Computed values

When Zr on the Ti site (ZrTi) in As1 Rh1 Ti1 in Pnma (Zr doping level: 12.5%) is calculated with GGA-PBEsol (remark: doubtful: the average over energy may be far from the value at the Fermi level itself, and can even change the other way), the electronic DOS in a window of about ±0.4 eV centered on the Fermi energy is 0.452 states/eV per atom. When Y on the La site (YLa) (13-fold site) in Ag1 La2 Mg4 Rh1 in Amm2 (1 in every 8 substituted) is calculated with r²SCAN, the electronic DOS in a window of about ±0.4 eV centered on the Fermi energy is 0.566 states/eV per atom. We ran r²SCAN on O1 Pb2 V6 in P-3m1 and found that its electronic DOS in a window of about ±0.4 eV centered on the Fermi energy is 0.670 states/eV per atom. We ran revTPSS on a neutral vacant W site (VW) (site 3 of 3) in Hf1 N2 W3 in P4mm (periodic cell with 24 atoms) and found that its electronic DOS in a window of about ±0.4 eV centered on the Fermi energy is 0.470 states/eV per atom. We ran r²SCAN+D3(BJ)-ATM on KLi6IrO6 in R-3m and found that its electronic DOS in a window of about ±0.4 eV centered on the Fermi energy is 0.235 states/eV per atom, its near-E_F spin polarization is -96.81 % and its largest local magnetic moment (spin contribution) is 1.031 μB. When D019 MoRh3 in P63/mmc is calculated with GGA-PBEsol, the electronic DOS in a window of about ±0.4 eV centered on the Fermi energy is 0.790 states/eV per atom. When Al on the As site (AlAs) in As2 Ir2 Sr1 in I4/mmm (1 in every 10 substituted) is calculated with r²SCAN, the electronic DOS in a window of about ±0.4 eV centered on the Fermi energy is 0.385 states/eV per atom. When Cd1 Mg2 Zr2 in I4/mmm is calculated with GGA-PBEsol, the electronic DOS in a window of about ±0.4 eV centered on the Fermi energy is 0.857 states/eV per atom.